Simulation summary

Within HSE12, TiAgAl2(100) (I-4m2) (thickness t = 5.8 Å) is found to have a N(E) within ~0.2 eV of EF of 0.453 states/eV per atom.

The (10-10) surface of Au2In6Sn (P-3m1) (12.1 Å film) was studied in r2SCAN meta-GGA (remark: doubtful), where its N(E) within ~0.2 eV of EF equals 0.350 states/eV per atom.

RhIn2 (P-62m) was studied in r2SCAN meta-GGA, where its N(E) within ~0.2 eV of EF equals 0.284 states/eV per atom.

Y2CuAl3(010) (Cm) (thickness t = 8.9 Å) was studied in r2SCAN+SOC (remark: doubtful), where its N(E) within ~0.2 eV of EF equals 0.601 states/eV per atom.

A (10-10) slab of Hf6CuTe2 (thickness ≈ 13 Å, indices referred to the ordered cell) was studied in HSE06 hybrid DFT, where its N(E) within ~0.2 eV of EF equals 0.738 states/eV per atom.

Within HSE06 hybrid DFT, Mg2PdAu6 (C2/m) is found to have a N(E) within ~0.2 eV of EF of 0.243 states/eV per atom.

Within DFT (PBEsol), Ag4Al(110) (I4/m) (thickness t = 13.5 Å) is found to have a N(E) within ~0.2 eV of EF of 0.316 states/eV per atom.

Within r2SCAN+rVV10, Ca2RuSi2(001) (C2/m) (thickness t = 8.8 Å) is found to have a N(E) within ~0.2 eV of EF of 0.703 states/eV per atom.

La2AgCu (Pmn21) was studied in HSE12, where its N(E) within ~0.2 eV of EF equals 0.457 states/eV per atom.

The (100) surface of Lu2Cu2In (P4/mbm) (3.6 Å film) was studied in HSE06 hybrid DFT, where its N(E) within ~0.2 eV of EF equals 0.637 states/eV per atom.

The (110) surface of Hf2ZrNi (P4/mmm) (8.9 Å film) was studied in mBEEF, where its N(E) within ~0.2 eV of EF equals 0.960 states/eV per atom.

VCo2Ga(110) (Fm-3m) (thickness t = 8.0 Å) was studied in r2SCAN meta-GGA (remark: doubtful), where its N(E) within ~0.2 eV of EF equals 0.573 states/eV per atom, its spin polarization near EF equals 5.27 % and its max. atomic spin moment ms equals 1.331 μ_B.

Within HSE06 hybrid DFT, Sc4NiCu3 (P4/mmm) is found to have a N(E) within ~0.2 eV of EF of 0.596 states/eV per atom.

Within HISS, Fr2WOCl5(100) (I4mm) (thickness t = 3.6 Å) is found to have a N(E) within ~0.2 eV of EF of 0.550 states/eV per atom.

Within DFT-LDA, IrB (Cmcm) is found to have a N(E) within ~0.2 eV of EF of 0.126 states/eV per atom.

The (11-20) surface of Pd3Ge4 (R-3m) (7.9 Å film) was studied in DFT-LDA, where its N(E) within ~0.2 eV of EF equals 0.485 states/eV per atom.

Hf3Co2NiSi3(11-20) (P3m1) (thickness t = 3.9 Å) was studied in DFT (PBEsol), where its N(E) within ~0.2 eV of EF equals 0.728 states/eV per atom.

Ir4CoAl5 (P4/mmm) was studied in DFT (PBEsol), where its N(E) within ~0.2 eV of EF equals 0.229 states/eV per atom, its spin polarization near EF equals 2.98 % and its max. atomic spin moment ms equals 0.366 μ_B.

Sc4Rh2NiGa(10-10) (R-3m) (thickness t = 5.2 Å) was studied in DFT (PBEsol), where its N(E) within ~0.2 eV of EF equals 0.816 states/eV per atom.

Within HSE03, TiTaNb2C3 (R3m) is found to have a N(E) within ~0.2 eV of EF of 0.409 states/eV per atom.

Within r2SCAN meta-GGA, Rh2Pt7(10-10) (P-31m) (thickness t = 12.4 Å) is found to have a N(E) within ~0.2 eV of EF of 1.767 states/eV per atom.

Within DFT-LDA, NiAl2(100) (I4/mmm) (thickness t = 8.0 Å) is found to have a N(E) within ~0.2 eV of EF of 0.611 states/eV per atom.

Pt3Zn2 (R-3m) was studied in r2SCAN+SOC, where its N(E) within ~0.2 eV of EF equals 0.489 states/eV per atom.

Within DFT (PBEsol), Pt6Ni5Si(010) (Cmmm) (thickness t = 17.3 Å) is found to have a N(E) within ~0.2 eV of EF of 1.357 states/eV per atom, a spin polarization near EF of -39.14 % and a max. atomic spin moment ms of 0.731 μ_B.

Within HSE06 hybrid DFT, Ru2CoNi2Al3(11-20) (R3m) (thickness t = 8.2 Å) is found to have a N(E) within ~0.2 eV of EF of 0.248 states/eV per atom, a spin polarization near EF of 38.95 % and a max. atomic spin moment ms of 2.379 μ_B.

Within HISS, the (101) surface of Mo4Rh5Zn (P4/mmm) (10.8 Å film) is found to have a N(E) within ~0.2 eV of EF of 0.500 states/eV per atom.

Within r2SCAN meta-GGA, the (100) surface of PdTi2Ge2 (P4/mbm) (6.4 Å film) is found to have a N(E) within ~0.2 eV of EF of 0.738 states/eV per atom.

Within DFT-LDA, AgCu2(11-20) (P-3m1) (thickness t = 4.0 Å) (remark: doubtful: the k-mesh, or the interpolation on it, may be too coarse) is found to have a N(E) within ~0.2 eV of EF of 0.291 states/eV per atom.

The (110) surface of Heusler HfNi2Al (Fm-3m) (8.5 Å film) was studied in WC, where its N(E) within ~0.2 eV of EF equals 0.568 states/eV per atom.

Nb3Au (P4/mmm) was studied in optB88-vdW, where its N(E) within ~0.2 eV of EF equals 0.978 states/eV per atom and its Fermi-surface average of vF equals 3.630 10⁵ m/s.

Within r2SCAN+D3(BJ), an ultrathin sheet of TiTe2 (R-3m) (2L) is found to have a N(E) within ~0.2 eV of EF of 0.406 states/eV per atom.

Within r2SCAN meta-GGA, Ni6GeTe2(100) (I4mm) (thickness t = 7.4 Å) is found to have a N(E) within ~0.2 eV of EF of 0.825 states/eV per atom.